Simulation summary

monoclinic Ba2C2Te (C2/m)
functional: HISS
electron effective mass: 0.45 electron masses

orthorhombic ordered SrS0.25Se0.75 (Pmmm)
functional: DFT (PBEsol)
remark: doubtful
electron effective mass: 0.38 electron masses

monoclinic NaLi3Be2Te4 (Cm)
functional: r2SCAN+rVV10
electron effective mass: 0.66 electron masses

trigonal LaAu2InO4 (P-3m1)
functional: DFT (PBEsol)
remark: doubtful: the gap is so narrow that the bands may be inverted
electron effective mass: 0.39 electron masses

Ag2CdI4 (P-42m)
functional: TM
electron effective mass: 0.25 electron masses

monoclinic Zn4Hg2Se4TeS (Cm)
functional: HSE12
electron effective mass: 0.11 electron masses

tetragonal YScSbAsO8 (I-4m2)
functional: DFT-LDA
electron effective mass: 0.52 electron masses

Li2LaScTe4 (P2/m)
functional: DFT (PBEsol)
remark: doubtful
electron effective mass: 0.43 electron masses

rhombohedral TlAg2InCl6 (R-3)
functional: DFT (PBEsol)
electron effective mass: 0.54 electron masses

LiFe2IO6 (R3)
functional: r2SCAN meta-GGA
remark: doubtful
electron effective mass: 4.36 electron masses

rhombohedral Co3IrSb4Te4 (R3)
functional: DFT (PBEsol)
remark: doubtful: the gap is so narrow that the bands may be inverted
electron effective mass: 1.06 electron masses

cubic KTlZn2F6 (Fm-3m)
functional: TM
electron effective mass: 0.75 electron masses

monoclinic Rb2YScSe4 (P2/m)
functional: DFT-LDA
remark: doubtful
electron effective mass: 0.63 electron masses

cubic Ca4H7F (P-43m)
functional: r2SCAN meta-GGA
electron effective mass: 0.61 electron masses

tetragonal MnZn3Se4 (P-42m)
functional: DFT (PBEsol)
electron effective mass: 0.15 electron masses

Mo2O2BrCl7 (P1)
functional: r2SCAN+D3(BJ)
electron effective mass: 1.82 electron masses